Compound & Symmetry & Case & Method & Remark & Result \\
\hline
PbFI & - & Au atom occupying a Pb lattice site in a sheet, under +1.5% of biaxial strain in its plane, 1 in 8 & DFT-PBE & - & ΔE$_{sub}$ 2.34 eV \\
chalcopyrite AgInSe2 & I-42d & (110) surface, 4.4 Å film & DFT-PBE & - & E$_{surf}$ 0.22 J m-2 \\
ordered Ta$_{0.5}$Nb$_{0.5}$N (100) & Imm2, #44 & 5.9 Å film & DFT-r2SCAN & doubtful: it includes the strain energy of another functional's geometry & E$_{surf}$ 3.21 J m-2 \\
vanadium aluminum carbide MAX phase & - & Cl atom occupying a C lattice site, 25% Cl & DFT-r2SCAN & - & lattice parameter a 2.873 Å; length of lattice vector c 13.91 Å; average distance from the dopant site to its 6 nearest neighbors 2.523 Å; ΔV$_{atom}$/V$_{atom}$ 5.042 % \\
NiSi$_2$ (nickel disilicide) & Fm$\bar{3}$m, #225 & - & WC & - & density of states within about 0.2 eV of the Fermi energy 0.297 states/eV per atom; avg. Fermi velocity v$_F$ 6.626 10⁵ m/s \\
MgGeO$_3$ (magnesium metagermanate) & C2/m, #12 & neutral Ge antisite on the Mg site, 30-atom cell, from the pure elements & PBE+D3(BJ) & doubtful: it includes the strain energy of another functional's geometry & E$_f$ 4.71 eV \\
C15 ZrMo2 & Fd-3m & Ti substituting for Zr, 1 in 8 & PET-OMat-S (machine-learned potential) & - & ΔE$_{sub}$ 0.49 eV \\
Sn$_2$F$_3$I (110) & Cmcm, #63 & 4.1 Å film & HSE06@PBE & - & calculated direct gap E$_g$,dir 3.721 eV \\
NaCl-type gadolinium monosulfide (110) & - & 5.9 Å film & DFT-r2SCAN & not the ground state & largest local magnetic moment (spin contribution) 7.096 Bohr magnetons \\
Cs2PdF6 & Fm-3m & (110) surface, 9.5 Å film & DFT-PBE & doubtful: it includes the strain energy of another functional's geometry & E$_{surf}$ 0.18 J m-2 \\
CuPt-ordered GaP$_{0.5}$As$_{0.5}$ (11$\bar{2}$0) & - & 7.8 Å film & DFT-PBE & - & electron affinity χ 3.97 eV \\
Li2SrGeS4 & I-42m & Bi substituting for Ge, under +0.8% of biaxial strain in the (001) plane, 1 in 4 & DFT (LDA) & - & lattice parameter a 6.505 Å; length of lattice vector c 7.660 Å; average distance from the dopant site to its 4 nearest neighbors 2.531 Å; ΔV$_{atom}$/V$_{atom}$ 2.000 % \\